Computed values

We ran DFT (r2SCAN) on MnPd2Ag (P4/mmm) (pressure: 16 GPa) and found that its net moment is 1.1 μB/atom.

When Cu3Co4Ag (Cm) (lattice fixed to that of Ir3Co4Ag) is calculated with DFT (PBEsol), the net moment is 0.8 μB/atom.

When HFeOSe (Pm) (-1% biaxial strain in the (010) plane) is calculated with DFT (r2SCAN), the net moment is 0.1 μB/atom.

When NdSH (P4/nmm) is calculated with DFT (PBEsol), the net moment is 1.0 μB/atom.

When Rh6CuNiAl4 (I4/mmm) (+2.4% biaxial strain in the (001) plane) is calculated with BEEF-vdW, the net moment is 0.1 μB/atom.

We ran DFT (r2SCAN) on Cu3Pt2Ni (P3m1) and found that its net moment is 0.2 μB/atom.

When NbMoGa6 (P4/mmm) (lattice fixed to that of NbMoAl6) is calculated with DFT (PBEsol), the net moment is 0.1 μB/atom.

When C14H20MnN2S10 (P-1) is calculated with LDA+U, the net moment is 0.1 μB/atom.

We ran BLYP on MoO2 (C2/m) and found that its net moment is 0.7 μB/atom.

When Mg2LaSmCu4 (P-6m2) (+1% uniaxial strain along [0001]) is calculated with optB88-vdW+U, the net moment is 0.8 μB/atom.

When Co3Cu2Pd2Ni (P-4m2) (on the lattice of Co3Pt2Pd2Ni) is calculated with DFT (r2SCAN), the net moment is 0.9 μB/atom.

When La2Rh4FeBi3 (P-4m2) is calculated with AM05 (remark: not the ground state), the net moment is 0.3 μB/atom.

When Ba2LaCoO6 (Fm-3m) is calculated with DFT (PBEsol), the net moment is 0.2 μB/atom.

We ran EV93 on SrMnZnP (P4/nmm) and found that its net moment is 0.4 μB/atom.

When MnAuSe4 (P2/m) (spins parallel) is calculated with DFT-LDA, the net moment is 0.3 μB/atom.

When Au7Mn2 (P-31m) is calculated with TM (remark: not the ground state), the net moment is 1.0 μB/atom.

When TaOsAgO6 (P312) is calculated with hybrid DFT (HSE06), the net moment is 0.2 μB/atom.

We ran hybrid DFT (HSE06) on PtCo4Ni3 (Pmm2) (biaxially strained by -2% in the (010) plane) (remark: doubtful: the cells may be in different spin or electronic states, so their differences needn't come from the stated change) and found that its net moment is 1.3 μB/atom.

When MnFe4Pd2Ni (P4/mmm) (uniaxial strain ε = -1.2% along [100]) is calculated with DFT (r2SCAN), the net moment is 2.1 μB/atom.

When MnSTe (P-6m2) is calculated with hybrid DFT (HSE06) (remark: not the ground state), the net moment is 1.0 μB/atom.

We ran hybrid DFT (HSE06) on NiWO4 (P2/c) (at 6 GPa) and found that its net moment is 0.3 μB/atom.

We ran LDA+SOC on CaCrF6 (R-3m) and found that its net moment is 0.2 μB/atom.

We ran DFT (PBEsol) on Pd2NiGa (P4/mmm) and found that its net moment is 0.1 μB/atom.

We ran DFT (PBEsol) on Ca2Co2N3 (C2/m) (pressure: 10 GPa) and found that its net moment is 0.0 μB/atom.